| Formula | Symmetry | System | Theory | Result | expt. |
|---|---|---|---|---|---|
| Mn3Zn11 | #71 | - | DFT-PBEsol | longest Zn–neighbour distance in the first coordination sphere 2.822 Å | - |
| Fe4CoAl5 | P4/mmm | - | DFT-PBEsol | average volume per atom 11.5 Å3/atom | - |
| Cd4Sb2Se | #139 | constrained to the Cd4Sb2S lattice | DFT (r2SCAN) | DOS within ~0.2 eV of E_F 0.383 states/eV per atom | - |
| OZn | - | (10-10) in-plane biaxial strain of +2.4%, no out-of-plane cell relaxation | hybrid DFT (HSE06) | calculated E_g^dir 2.319 eV; hole conductivity effective mass (directional harmonic mean) 0.746 m₀; energy difference ΔE with respect to the unstrained lattice 12.45 meV/atom; avg. in-plane stress (+ = tension) 6.964 GPa | unstrained OZn (P63mc): band gap = 3.2 eV (300 K); unstrained OZn (wurtzite, P63mc): hole mass = 0.59 m_e |
| Al6Co5Cu | #65 | - | SevenNet-0 (machine-learned potential) | lowest ω_opt(Γ) (< 0 if imaginary) 85.20 1/cm | - |
| KRbCd2Ir2Cl12 | C2 | +2% uniaxial strain along [100] | hybrid DFT (HSE06) | calculated band-gap energy 3.82 eV | - |
| Ag3VSSe3 | R3m | - | DFT-PBEsol | bulk modulus K 27 GPa | - |
| BCMg4 | #164 | P-3m1 ordering, 0% unlike pairs | DFT (r2SCAN) | average volume per atom 14.9 Å3/atom | - |